DFT results

C(i) (q = 0) in hexagonal Sc3ZnO (space group P63/m) (supercell of 30 atoms) was studied in DFT (LDA), where its near-Fermi-level density of states (DOS, window half-width ≈ 0.4 eV) equals 0.775 states/eV per atom. trigonal Ca3Cu2Zn2Sb4 (space group P-3m1) was studied in hybrid DFT (HSE06), where its near-Fermi-level density of states (DOS, window half-width ≈ 0.4 eV) equals 0.030 states/eV per atom. V(N) (q = 0) in tetragonal TiCrN (space group P4/nmm) (supercell of 24 atoms) was studied in r²SCAN+rVV10, where its near-Fermi-level density of states (DOS, window half-width ≈ 0.4 eV) equals 0.520 states/eV per atom. I(Te) (site 1 of 2) in hexagonal SnTe2 (space group P63mc) (1 in every 16 substituted) was studied in rVV10 (remark: doubtful: it relaxed to a cell whose proportions differ from the given one's by over 8%), where its near-Fermi-level density of states (DOS, window half-width ≈ 0.4 eV) equals 0.656 states/eV per atom. Within r²SCAN+SOC, tetragonal Mg4Ag3In (space group P4/mmm) is found to have a near-Fermi-level density of states (DOS, window half-width ≈ 0.4 eV) of 0.260 states/eV per atom. C15 TiCr2 was studied in hybrid DFT (HSE06), where its near-Fermi-level density of states (DOS, window half-width ≈ 0.4 eV) equals 0.380 states/eV per atom. tetragonal Zr2Cu2Zn (space group P4/mbm) was studied in DFT (r2SCAN), where its near-Fermi-level density of states (DOS, window half-width ≈ 0.4 eV) equals 0.832 states/eV per atom. H(i) (q = 0) in trigonal W2TiMoS8 (space group P3m1) (supercell of 48 atoms) was studied in GFN1-xTB (tight binding), where its near-Fermi-level density of states (DOS, window half-width ≈ 0.4 eV) equals 0.267 states/eV per atom. Within GAM, Sc3Bi2Se (space group C2/m) is found to have a near-Fermi-level density of states (DOS, window half-width ≈ 0.4 eV) of 0.472 states/eV per atom. Within DFT-PBEsol, hexagonal HfNi6Si6 (space group P6/mmm) is found to have a near-Fermi-level density of states (DOS, window half-width ≈ 0.4 eV) of 0.539 states/eV per atom, a G_Hill of 95.05 GPa, an aggregate Young's modulus Y (VRH) of 245.9 GPa, a second-order elastic constant C11 of 290.0 GPa, a second-order elastic constant C12 of 144.5 GPa and a second-order elastic constant C13 of 118.4 GPa. Zr3TiCd2Au2 (space group P21/m) was studied in DFT (r2SCAN), where its near-Fermi-level density of states (DOS, window half-width ≈ 0.4 eV) equals 0.630 states/eV per atom and its enthalpy of mixing ΔH_mix from the P21/m end members Ti2CdAu and Zr2CdAu equals 7.004 meV atom⁻¹. Cd(Pd) in orthorhombic LaPd2Ge (space group Pnma) (1 in every 16 substituted) was studied in GAM, where its near-Fermi-level density of states (DOS, window half-width ≈ 0.4 eV) equals 0.534 states/eV per atom.